Computed values

r2SCAN+rVV10 predicts that seligmannite AsCuPbS3 has a density of 5.43 g/cm³, an energy above competing phases of 12 meV/atom and a cohesive energy of 3.64 eV/atom. Measurements on AsCuPbS3 (Pmn21) find a density of 5.41 g/cm³ (seligmannite, calculated from cell, X-ray cell).
r²SCAN predicts that F2Hg (Fm-3m) has a density of 9.28 g/cm³, an energy above competing phases of -220 meV/atom and a cohesive energy of 2.35 eV/atom. In the lab, F2Hg (Fm-3m) shows a cohesive energy of 2.25 eV per atom (heats of formation).
r2SCAN+rVV10 predicts that Pb2SiSe4 (P21/c) has a density of 6.33 g/cm³, an energy above competing phases of -17 meV/atom and a cohesive energy of 3.72 eV/atom.
r²SCAN predicts that MgPd2 (Pnma) has a density of 8.59 g/cm³, an energy above competing phases of -12 meV/atom, a cohesive energy of 3.89 eV/atom and a states at Fermi level of 0.20 per eV per atom.